Sr3Ga3Ge2SbO14 (space group P321) (at 300 K) was studied in r²SCAN, where its median heat-carrier MFP equals 11 nm, its median speed of heat-carrying phonons equals 2.5 km s⁻¹ and its median heat-carrier lifetime equals 4.0 ps.

NaSr3NbO6 (space group No. 167) (T/K = 300) was studied in r²SCAN, where its median heat-carrier MFP equals 30 nm, its median speed of heat-carrying phonons equals 3.1 km s⁻¹ and its median heat-carrier lifetime equals 9.6 ps.

åkermanite-type Ba2CoGe2O7 (T/K = 300) was studied in r2SCAN+U, where its median heat-carrier MFP equals 39 nm, its median speed of heat-carrying phonons equals 2.3 km s⁻¹ and its median heat-carrier lifetime equals 16 ps.

Within r²SCAN, BaHfGe2O7 (space group No. 5) (T/K = 300) is found to have a median heat-carrier MFP of 22 nm, a median speed of heat-carrying phonons of 2.8 km s⁻¹ and a median heat-carrier lifetime of 6.8 ps.

LiNiPO4 (space group Cmcm) (at 600 K) was studied in r2SCAN+U, where its median heat-carrier MFP equals 11 nm, its median speed of heat-carrying phonons equals 3.9 km s⁻¹ and its median heat-carrier lifetime equals 2.8 ps.

Rb3Fe2S4 (space group No. 62) (T/K = 300) was studied in r2SCAN+rVV10, where its median heat-carrier MFP equals 19 nm, its median speed of heat-carrying phonons equals 1.9 km s⁻¹ and its median heat-carrier lifetime equals 8.9 ps.

Within r2SCAN+rVV10, CdInAsS (space group No. 160) (T/K = 300) is found to have a median heat-carrier MFP of 200 nm, a median speed of heat-carrying phonons of 2.0 km s⁻¹ and a median heat-carrier lifetime of 89 ps.

CeVO4Cl (space group C2/m) (at 300 K) was studied in r²SCAN, where its median heat-carrier MFP equals 17 nm, its median speed of heat-carrying phonons equals 2.9 km s⁻¹ and its median heat-carrier lifetime equals 5.0 ps.

AlSiCN (space group No. 156) (T/K = 300) was studied in r²SCAN, where its median heat-carrier MFP equals 460 nm, its median speed of heat-carrying phonons equals 6.6 km s⁻¹ and its median heat-carrier lifetime equals 61 ps.

Within r²SCAN, TmBi2O4I (space group P4/mmm) (at 300 K) is found to have a median heat-carrier MFP of 18 nm, a median speed of heat-carrying phonons of 1.9 km s⁻¹ and a median heat-carrier lifetime of 10 ps.

CuMnCr4S8 (space group F-43m) (at 600 K) was studied in r²SCAN, where its median heat-carrier MFP equals 53 nm, its median speed of heat-carrying phonons equals 2.9 km s⁻¹ and its median heat-carrier lifetime equals 15 ps.

Within r2SCAN+U, MnFeTi2O6 (space group No. 1) (T/K = 600) is found to have a median heat-carrier MFP of 17 nm, a median speed of heat-carrying phonons of 3.8 km s⁻¹ and a median heat-carrier lifetime of 3.8 ps.

Within r2SCAN+rVV10, Ba2SrTe3 (space group No. 164) (T/K = 300) is found to have a median heat-carrier MFP of 30 nm, a median speed of heat-carrying phonons of 1.7 km s⁻¹ and a median heat-carrier lifetime of 16 ps.

Mg2MoO4(SeO3) (space group No. 4) (T/K = 300) was studied in r²SCAN, where its median heat-carrier MFP equals 25 nm, its median speed of heat-carrying phonons equals 2.5 km s⁻¹ and its median heat-carrier lifetime equals 7.5 ps.

ZnAlAsS (space group R3m) (at 300 K) was studied in r²SCAN, where its median heat-carrier MFP equals 180 nm, its median speed of heat-carrying phonons equals 2.9 km s⁻¹ and its median heat-carrier lifetime equals 58 ps.

BeGeAsP (space group No. 9) (T/K = 300) was studied in r²SCAN, where its median heat-carrier MFP equals 410 nm, its median speed of heat-carrying phonons equals 3.3 km s⁻¹ and its median heat-carrier lifetime equals 110 ps.